PBEsol+SOC run on LaPdGa2Si (space group Imm2) finished: calculated band gap = 0.00 eV
HISS run on tetragonal Mn2FeIr2CoAlGa (space group P-4m2, no. 115), 2 + 2 superlattice finished: calculated band gap = 0.00 eV
DFT (PBEsol) run on rock-salt ScN finished: calculated band gap = 0.00 eV [experimental value: band gap = 0.9 eV]
HSE06 hybrid DFT run on orthorhombic YCo2Ge (space group Cmcm, no. 63) finished: calculated band gap = 0.00 eV
N12-SX run on hexagonal Nb2Ir2SiGe (space group P-6m2, no. 187) finished: calculated band gap = 0.00 eV
MVS run on monoclinic Ba2BiSbO6 (space group Cm, no. 8), 2 + 2 superlattice finished: calculated band gap = 0.94 eV
r2SCAN-L run on tetragonal TiFe2Ga (space group P4/mmm, no. 123) finished: calculated band gap = 0.00 eV
MGGAC run on tetragonal Hf3Au (space group P4/mmm, no. 123) finished: calculated band gap = 0.00 eV
DD-RSH-CAM run on trigonal ordered CdSe0.5S0.5 (space group P3m1, no. 156), 3 + 3 superlattice finished: calculated band gap = 1.85 eV
HSE06 hybrid DFT run on orthorhombic Zr2SnPt (space group Amm2, no. 38), 1 + 1 superlattice finished: calculated band gap = 0.00 eV
HSE06 hybrid DFT run on rhombohedral ordered Mo1.5W1.5Si (space group R-3, no. 148), 2 + 2 superlattice finished: calculated band gap = 0.00 eV
rVV10 run on orthorhombic V4MoWMnFe (space group Pmm2, no. 25), 1 + 1 superlattice finished: calculated band gap = 0.00 eV
r2SCAN meta-GGA run on trigonal ordered RhAl0.5Ga0.5 (space group P-3m1, no. 164), 3 + 3 superlattice finished: calculated band gap = 0.00 eV
AM05 run on Ag2PbSe3 (space group Cmc21) finished: calculated band gap = 0.00 eV
DFT-LDA run on Ba2LiCuAs2 (space group Amm2), 2 + 2 superlattice finished: calculated band gap = 0.23 eV
mBEEF run on tetragonal Eu2Li2Te2HF (space group P-4m2, no. 115), 1 + 1 superlattice finished: calculated band gap = 0.65 eV